Computed values

With optB88-vdW//r²SCAN+rVV10, we obtain for the reaction RuO4 → RuO3* + O* at a full inhibitor layer of 1,2,4-triazole (bound by triazole → C2H3N3*; 3.8 per nm²), less one molecule per cell, on bare Ru(0001) (1.57 nm² cell) (remark: not checked against measurements) a reaction energy to the adsorbed products, relative to the separated reactants of -4.74 eV.
Calculations on the reaction [C2H3O2]* + Ru(tmm)(CO)3 → [C2H3O2]Ru(tmm)(CO)2* + CO (Ru(tmm)(CO)3 = tricarbonyl(trimethylenemethane)ruthenium) at a full inhibitor layer of acetic acid (bound by AcOH + OH* → C2H3O2* + H2O; 3.9 per nm²), less one molecule per cell, on amorphous Ta2O5 with 4.7×10¹⁴ OH/cm² (1.27 nm² cell) with rev-vdW-DF2//r²SCAN+rVV10 (remark: not checked against measurements; one patch of a glass that a learned potential made; the slab has a lower form) yield a reaction energy to the adsorbed products, relative to the separated reactants of 0.44 eV and an energy of the separated products relative to the separated reactants of 0.66 eV.
With r²SCAN+rVV10//rev-vdW-DF2, we obtain for the dissociation step *CH3CH → *CH3 + *CH on the (111) facet of Mo (remark: not checked against measurements) an energy of reaction with all species adsorbed separately of -0.70 eV.
With RPBE//rev-vdW-DF2, we obtain for the reaction CH2CHCH* + O* → CH2CHC* + OH* on Ir(211) (remark: not checked against measurements) an energy of reaction with all species adsorbed separately of 0.19 eV.
Calculations on the reaction SiH4(g) → SiH3* + H* (dissociative adsorption) at facing atoms of two dimer rows (bare Si and bare Si) on adsorbate-free Si(001)-(2×1) (2.36 nm² cell) with r²SCAN+rVV10 (remark: not checked against measurements; a state with two lone dangling bonds may have a lower, spin-polarized form) yield an energy change on going from the separated reactants to the product of -2.07 eV.
Calculations on the reaction Hf(NMe2)4 → HfC8H24N4(H)* (in which the surface's O-H bond parts, with what it took from the surface in brackets; Hf(NMe2)4 = tetrakis(dimethylamido)hafnium) at a full inhibitor layer of butanethiol (bound by BuSH + OH* → C4H9S* + H2O; 3.3 per nm²) on amorphous HfO2 with 6.7×10¹⁴ OH/cm² (1.19 nm² cell) with optB88-vdW//r²SCAN+rVV10 (remark: not checked against measurements; one patch of a glass that a learned potential made) yield a reaction energy to the adsorbed products, relative to the separated reactants of -1.86 eV.
Calculations on the reaction O-H* + Mo(PhEt)2 → O-Mo(PhEt)(PhEt·H)* (Mo(PhEt)2 = bis(ethylbenzene)molybdenum) on methylated amorphous SiO2 (a model of SiOCH), with 2.8 Si-CH3 and 1.4 OH per nm² (1.45 nm² cell) with rev-vdW-DF2//r²SCAN+rVV10 (remark: not checked against measurements; one patch of a glass that a learned potential made; the slab may have a lower form) yield a reaction energy to the adsorbed products, relative to the separated reactants of -0.47 eV.
With rev-vdW-DF2//r²SCAN+rVV10, we obtain for the reaction [CHO2]* + HfCp(NMe2)3 → NMe2* + [CHO2]Hf(C5H5)(NMe2)2* (HfCp(NMe2)3 = (cyclopentadienyl)tris(dimethylamido)hafnium) at a full inhibitor layer of HCOOH (bound by HCOOH → CHO2* + ½ H2; 7.4 per nm²), less one molecule per cell, on clean W(110) (1.48 nm² cell) (remark: not checked against measurements) a reaction energy to the adsorbed products, relative to the separated reactants of -0.21 eV.
Calculations on the reaction CF2C(O)CC(CF3)O* → CC(CF3)O* + CF2CO* on Rh(211) with rev-vdW-DF2 (remark: not checked against measurements) yield an energy of reaction with all species adsorbed separately of -0.74 eV.
With RPBE//rev-vdW-DF2, we obtain for the elementary step COOH* + * → COH* + O* on Cu(111) (remark: not checked against measurements) an energy of reaction with all species adsorbed separately of 1.56 eV.
With RPBE//rev-vdW-DF2, we obtain for the reaction Co(tmeda)(C2H5)Cl* → Co(tmeda)Cl* + C2H5* on Al/Co-terminated CoAl(110) (tmeda: tetramethylethylenediamine) (remark: this method puts whole depositions too far uphill; the program warned about an electronic state) an energy of reaction with all species adsorbed separately of -1.20 eV.
Calculations on the reaction Ti(N(CH3)2)2Cl* + Al(CH3)2Cl2* → Ti(N(CH3)2)2(CH3)Cl* + Al(CH3)Cl2* on Al-terminated γ-TiAl(110) with rev-vdW-DF2 (remark: this method puts whole depositions too far uphill) yield an energy of reaction with all species adsorbed separately of -0.23 eV.
Calculations on the reaction P-O + HF → P-F + H-O of one molecule with one P-O bond in B- and P-doped silica glass with B:P:Si = 3:2:14 (simulated as Si28B6P4O75) (mean over 3 typical bonds) with r²SCAN on r²SCAN+rVV10 geometries (remark: the same calculation in r2SCAN+rVV10 missed its lab check on reaction energies; the glass is a bond-switching model) yield a net reaction energy E_rxn (reference: molecule in vacuum and empty glass matrix, negative values favorable) of 0.04 eV.
With rev-vdW-DF2, we obtain for the reaction Pt(MeCp)(CH2)(CH3)2* → Pt(MeCp)(CH3)2* + CH2* on Si-terminated PtSi(011) (axes b < a < c) (remark: this method puts whole depositions too far uphill) an energy of reaction with all species adsorbed separately of -0.17 eV.
Calculations on the etch step *Sn + *OH + HCl(g) → *Sn-Cl + H2O(g) (HCl turning OH into H2O) on hydroxylated rutile SnO2(110), with 4.7 terminal OH and 4.7 bridging OH per nm² (1.29 nm² cell) with r²SCAN+rVV10 (remark: not checked against measurements; sensitive to the slab's thickness) yield a net reaction energy including product desorption, relative to the separated reactants of -0.39 eV and a lowest reaction energy found among the sites, separated reactants to separated products of -0.39 eV.
Calculations on *NH3 + *Br → *NH2 + *HBr on MoSi2(10-11) (hexagonal, Si-terminated) with RPBE//rev-vdW-DF2 (remark: not checked against measurements; the surface itself rearranges) yield an energy of reaction with all species adsorbed separately of 0.75 eV.
With RPBE//rev-vdW-DF2, we obtain for the reaction Ti(N(CH3)2)2(NH2)Cl2* → Ti(N(CH3)2)2(NH)Cl2* + H* on N/Ti-terminated TiN(100) (remark: this method puts whole depositions too far uphill) an energy of reaction with all species adsorbed separately of 0.53 eV.
With rev-vdW-DF2//r²SCAN+rVV10, we obtain for the reaction Bi (adatom) + As (top layer) → Bi (top layer) + As (adatom) (an adatom's exchange into the top layer) on clean InAs(110) surface (1.57 nm² cell) (remark: not checked against measurements) a reaction energy of 0.56 eV and an E_rxn to the product, at the best site located of 0.52 eV.
Calculations on the reaction Mg (adatom) + Al (top layer) → Mg (top layer) + Al (adatom) (an adatom's exchange into the top layer) on clean AlN(10-10) surface (1.23 nm² cell) with r²SCAN+rVV10 (remark: not checked against measurements) yield a reaction energy of 0.27 eV.
With rev-vdW-DF2, we obtain for the reaction Mo((CH3)3CNH)(NH2)* → Mo((CH3)3CNH)(NH)* + H* on Mo/N-terminated β-Mo2N(001) (remark: this method puts whole depositions too far uphill; the program warned about an electronic state) an energy of reaction with all species adsorbed separately of -0.09 eV.
Calculations on CH3C(a) → CH3(a) + C(a), TaSi2(10-12), Si termination with RPBE//rev-vdW-DF2 (remark: not checked against measurements; the surface itself rearranges) yield an energy of reaction with all species adsorbed separately of 0.69 eV.
With RPBE//rev-vdW-DF2, we obtain for the reaction NiHCl* + H* → NiCl* + H2* on Al/Ni-terminated NiAl(110) (remark: this method puts whole depositions too far uphill) an energy of reaction with all species adsorbed separately of 0.47 eV.
Calculations on the ligand transfer F* + SiHCl(CH3)2 → Cl* + SiHF(CH3)2, which hands Cl to a top Ga atom (originally bonded to 3 F and 2 O) on fluorinated β-Ga2O3(010) with 11.6 F/nm² (1.37 nm² cell) with r²SCAN+rVV10 (remark: not checked against measurements; the ligand ends on another atom; the surface is metastable, as it has a lower form) yield a net reaction energy including product desorption, relative to the separated reactants of -0.72 eV.
Calculations on the reaction C2H5* → H* + C2H4(g) (β-hydride elimination; the group's β H atom goes to a surface Ga atom that is two bonds from its site) at two bonded surface atoms (Ga-C2H5 and bare As) on otherwise clean GaAs(111)A-2×2 (1.66 nm² cell) with RPBE//r²SCAN+rVV10 (remark: not checked against measurements) yield a reaction energy ΔEr to the isolated products of 1.02 eV, a surface reaction energy excluding product desorption of 1.13 eV and a product desorption energy of -0.11 eV.